First-principles data

crystal; method; remark; result
a-HfAlZrTiOx (Hf:Al:Zr:Ti = 59:18:18:5); r2SCAN+rVV10; a learned potential made the glass; "ρ 7.601 g/cm^3; Young's modulus 155 GPa; average cation coordination number 6.16; bond length (mean) 2.065 Å; E_form -3.61 eV per atom"
amorphous Ge50Ba38Nb12 oxide; r2SCAN+rVV10; a learned potential made the glass; "ρ 4.756 g/cm^3; Young's modulus 45.6 GPa; average cation coordination number 5.59; bond length (mean) 2.314 Å; E_form -2.45 eV per atom"
a-TaZrOx (Ta:Zr = 61:39); r2SCAN+rVV10; a learned potential made the glass; "ρ 6.822 g/cm^3; Young's modulus 102 GPa; average cation coordination number 5.98; bond length (mean) 2.035 Å; E_form -3.25 eV per atom"
a-ZrAlTiScOx (Zr:Al:Ti:Sc = 52:22:14:12); r2SCAN with HSE06's shift; a learned potential made the glass; "theoretical Tauc optical gap 4.42 eV; optical constant n at 633 nm 2.127"